crystal; symmetry; functional; result
Cu₃Te₂O₆Br₂; No. 12; r2SCAN+rVV10; elastic constant C46 -4.1 GPa
Ni₂LaSi₃; No. 139; DFT-r2SCAN; "elastic constant C11 222 GPa; elastic constant C12 42.4 GPa; elastic constant C13 94.1 GPa; elastic constant C33 197 GPa; elastic constant C44 83.4 GPa; elastic constant C66 53.3 GPa"
silver(II) disulfate; No. 2; DFT-r2SCAN; "elastic constant C11 49.8 GPa; elastic constant C12 29.4 GPa; elastic constant C13 36.1 GPa; elastic constant C22 36.2 GPa; elastic constant C23 24.4 GPa; elastic constant C33 50.3 GPa"
Al₃Zn₂NiHf₃; No. 189; DFT-r2SCAN; "elastic constant C11 244 GPa; elastic constant C12 71.9 GPa; elastic constant C13 99.6 GPa; elastic constant C33 212 GPa; elastic constant C44 131 GPa"
Ti6GaC4; Cmcm; DFT-r2SCAN; "elastic constant C11 400 GPa; elastic constant C12 115 GPa; elastic constant C13 106 GPa; elastic constant C22 373 GPa; elastic constant C23 107 GPa; elastic constant C33 350 GPa"
Ga₂CoSe₄; No. 164; r2SCAN+rVV10; "elastic constant C11 111 GPa; elastic constant C12 36.0 GPa; elastic constant C13 14.5 GPa; elastic constant C33 53.2 GPa; elastic constant C44 10.5 GPa; elastic constant C14 3.0 GPa"
Cu₄PdSr₂Ge₃; No. 115; DFT-r2SCAN; "elastic constant C11 136 GPa; elastic constant C12 42.9 GPa; elastic constant C13 69.8 GPa; elastic constant C33 128 GPa; elastic constant C44 38.5 GPa; elastic constant C66 26.0 GPa"
Ge2S3; Pnma; r2SCAN+rVV10; "elastic constant C11 34.4 GPa; elastic constant C12 25.8 GPa; elastic constant C13 17.4 GPa; elastic constant C22 123 GPa; elastic constant C23 19.5 GPa; elastic constant C33 30.1 GPa"
Sr3Pt4Zn4; Immm; DFT-r2SCAN; "elastic constant C44 24.8 GPa; elastic constant C55 28.6 GPa; elastic constant C66 26.4 GPa"
LiN; Immm; DFT-r2SCAN; "elastic constant C44 57.1 GPa; elastic constant C55 35.4 GPa; elastic constant C66 26.6 GPa"
In₄Ag₂La₃; No. 12; DFT-r2SCAN; "elastic constant C11 106 GPa; elastic constant C12 45.0 GPa; elastic constant C13 30.8 GPa; elastic constant C22 117 GPa; elastic constant C23 38.2 GPa; elastic constant C33 98.4 GPa"
Te3Se; C2/m; r2SCAN+rVV10; elastic constant C46 15.5 GPa